Calculated properties

1. glassy Ge21As20S59: r2SCAN+rVV10 (remark: a learned potential made the glass) average As Born effective charge Z* 1.19 e, average Ge Born effective charge Z* 2.57 e, average S Born effective charge Z* -1.33 e